The (11-20) surface of CrGa (R-3m) (terminated by 2 Ga over 2 Cr) was studied in DFT-r2SCAN, where its work function Φ equals 4.6 eV. A vacancy on the barium sublattice in BaAgScS3 (Pnma) (in the growth that favours it most) was studied in r2SCAN with HSE06 band edges, where its formation energy (EF = Eg/2) equals 0.14 eV. Within r2SCAN+rVV10, a randomly mixed alloy of AgInxGa1−xSe2 (x = 0.5) (I-42d) is found to have a volume of 26 Å³ per atom. Within r2SCAN+rVV10, the (010) surface of Cu(OH)F (P21/c) (terminated by OH over CuF) is found to have a calculated band gap energy at the crystal face of 1.17 eV. Within DFT-r2SCAN, the (100) surface of DyCuAs2 (P4/nmm) (terminated by DyCuAs2 over DyCuAs2) is found to have a directionally averaged tensile surface stress of 0.1 N/m. Within DFT-r2SCAN, the (10-11) surface of YHf2N3 (P-3m1) (terminated by a half layer of Y over N) is found to have a work function Φ of 2.5 eV. Ba4PN (P2/m) was studied in r2SCAN+rVV10, where its E_exfol equals 41.8 meV/Å^2, its E_exf per atom equals 225 meV atom⁻¹, its monolayer DOS at EF equals 1.19 per eV per atom, its single-layer work function Φ equals 3.07 eV and its layer thickness between outermost atomic planes equals 3.26 Å. Within DFT-HSE06, the (100) surface of NH4V(NH3)O(PO4) (P21) (terminated by H over H and H, from the bulk band edges) is found to have a CBM depth below vacuum of 1.4 eV.